DFT results

Within r²SCAN, Y on Hf's site in HfO2 (Pca21) (net spin 2 μB at charge +1 and 1 μB at charge 0) (remark: the same atoms are lower as another defect; one charge would lose its carrier to a band) is found to have a mass-weighted atomic displacement between the relaxed +1 and 0 charge states of 2.50 amu^½ Å and a max. atomic displacement, +1/0 of 0.15 angstrom.
Within HSE, Cd on a lattice site in c-Si (charge 0, spin 1, about C3v symmetry, nucleus: Si with 4 Si at 2.36 Å, 3.73 Å from the atom with the most spin, mean of 6 alike) (remark: the ground state is unsure) is found to have a spin-up minus spin-down electron count in the atom's Voronoi cell of 0.035 electrons, a s-orbital spin population in the atom's PAW sphere of 0.002 electrons, a p-orbital spin population in the atom's PAW sphere of 0.014 electrons and a N_d↑ − N_d↓ in the atom's PAW sphere of 0.001 electrons.